formula	symmetry	system	method	remark	defect formation energy [eV]
Hf₂ZrNbO₈	Amm2, no. 38	neutral O vacancy defect (VO) (site 4 of 6), 24-atom supercell, referenced to the pure elements	PW91	doubtful: it includes the strain energy of another functional's geometry	4.9